According to r²SCAN+U, KMgFe(PO4)2 (P21/c) has a field gradient Vzz (K) of -0.89 ×10²¹ V/m², a field gradient's asymmetry (K) of 0.85, a quadrupole coupling size (K) of 1.29 MHz, a highest NQR line (K) of 0.721 MHz, a field gradient Vzz (Mg) of -1.05 ×10²¹ V/m² and a field gradient's asymmetry (Mg) of 0.44.
According to r2SCAN, Ga2IrRh (P4/mmm) has a field gradient Vzz (Rh) of 0.72 ×10²¹ V/m², a field gradient's asymmetry (Rh) of 0.00, a field gradient Vzz (Ga) of -0.06 ×10²¹ V/m², a field gradient's asymmetry (Ga) of 0.00, a quadrupole coupling size (Ga) of 0.237 MHz and a highest NQR line (Ga) of 0.118 MHz.
According to r2SCAN, MoO8TiY2 (I-4) has a field gradient Vzz (Ti) of 3.84 ×10²¹ V/m², a field gradient's asymmetry (Ti) of 0.00, a quadrupole coupling size (Ti) of 23.0 MHz, a highest NQR line (Ti) of 4.92 MHz, a field gradient Vzz (Mo) of 10.3 ×10²¹ V/m² and a field gradient's asymmetry (Mo) of 0.00.
According to r²SCAN+rVV10, Br4Cl2Cs2Th (C2/m) has a field gradient Vzz (Cs) of 0.58 ×10²¹ V/m², a field gradient's asymmetry (Cs) of 0.76, a quadrupole coupling size (Cs) of 0.048 MHz, a highest NQR line (Cs) of 0.010 MHz, a field gradient Vzz (Th) of -13.6 ×10²¹ V/m² and a field gradient's asymmetry (Th) of 0.10.
At the r2SCAN level, Ba6Na2O17Ru2V2 (P6_3/mmc) shows a field gradient Vzz (Na) of -0.62 ×10²¹ V/m², a field gradient's asymmetry (Na) of 0.01, a quadrupole coupling size (Na) of 1.55 MHz, a highest NQR line (Na) of 0.774 MHz, a field gradient Vzz (Ru) of -1.39 ×10²¹ V/m² and a field gradient's asymmetry (Ru) of 0.04.
At the r²SCAN+rVV10 level, RbCdSbI6 (P312) shows a field gradient Vzz (Sb) of -0.31 ×10²¹ V/m², a field gradient's asymmetry (Sb) of 0.00, a quadrupole coupling size (Sb) of 4.03 MHz, a highest NQR line (Sb) of 1.21 MHz, a field gradient Vzz (I) of -32.6 ×10²¹ V/m² and a field gradient's asymmetry (I) of 0.90.
At the r2SCAN level, PoZr (P6_3/mmc) shows a field gradient Vzz (Zr) of 0.68 ×10²¹ V/m², a field gradient's asymmetry (Zr) of 0.00, a quadrupole coupling size (Zr) of 2.91 MHz, a highest NQR line (Zr) of 0.874 MHz, a field gradient Vzz (Po) of 16.8 ×10²¹ V/m² and a field gradient's asymmetry (Po) of 0.00.
At the r2SCAN level, Ga3Ni12Sn (P4/mmm) shows a field gradient Vzz (Sn) of 2.01 ×10²¹ V/m² and a field gradient's asymmetry (Sn) of 0.00.